DFT results

intermetallic Ti₃Co₂In₃ (P-62m) | DFT-PBEsol | bulk modulus K: 136 GPa
Nb₂AsP (Pmc2₁) | DFT-PBEsol | bulk modulus K: 160 GPa
intermetallic Zr₅TaAu₂ (P-4m2) | hybrid DFT (HSE06) | bulk modulus K: 138 GPa
FrKTiCl₆ (francium potassium titanium chloride) (F-43m) | hybrid DFT (HSE06) | bulk modulus K: 10 GPa
In2AlNAs2 (I-4m2) | PET-OMAD-S (machine-learned potential) | bulk modulus K: 77 GPa
Zr₂SnN (zirconium tin nitride) (R-3m) | PET-MAD-S 1.6 (machine-learned potential) | bulk modulus K: 127 GPa
Cd₂ZnSeTeS (Cc) | PET-MAD-S 1.6 (machine-learned potential) | bulk modulus K: 51 GPa
Y2CuGa (Fm-3m) | PET-OMat-S (machine-learned potential) | bulk modulus K: 65 GPa
HfZrGe₂As₂ (P4mm) | DFT (r2SCAN) | bulk modulus K: 119 GPa
Nb3TiCN2 (Imm2) | DFT-PBEsol | bulk modulus K: 270 GPa
Ta₂WVC₄ (tantalum tungsten vanadium carbide) (Pmm2) | SevenNet-l3i5 (machine-learned potential) | bulk modulus K: 247 GPa
BaLaIr (P3m1) | DFT-PBEsol | bulk modulus K: 22 GPa
BeZn2SSe2 (Imm2) | PET-OMat-S+D3(BJ) (machine-learned potential) | bulk modulus K: 73 GPa
Ag₂HgSiS₂Se₂ (Fmm2) | PET-OMat-S (machine-learned potential) | bulk modulus K: 47 GPa
CsPbBiCl₆ (cesium lead bismuth chloride) (P312) | PET-MAD-S 1.6 (machine-learned potential) | bulk modulus K: 12 GPa
intermetallic BaMgZnGa₂ (I-4m2) | DFT-PBEsol | bulk modulus K: 47 GPa
Ga2AlN2P (P3m1) | MACE-MPA-0 (machine-learned potential) | bulk modulus K: 111 GPa
GaAl₅N₆ (gallium aluminum nitride) (P31m) | PET-OMAD-S (machine-learned potential) | bulk modulus K: 192 GPa
BaMgSe₂ (barium magnesium selenide) (P6₃/mmc) | SG4 | bulk modulus K: 49 GPa
Mg3Sc4Rh (P4/mmm) | DFT-PBEsol | bulk modulus K: 57 GPa
GaAl₃As₄ (gallium aluminum arsenide) (Cm) | DFT-PBEsol | bulk modulus K: 71 GPa
CsCl-type CaPd (Pm-3m) | DFT (r2SCAN) | bulk modulus K: 62 GPa
Mg₄Pb₂Se₅S (C2/m) | MACE-MPA-0+D3(BJ) (machine-learned potential) | bulk modulus K: 62 GPa
Hg₂ZnSe₂Te (I-4m2) | PET-OMat-S (machine-learned potential) | bulk modulus K: 42 GPa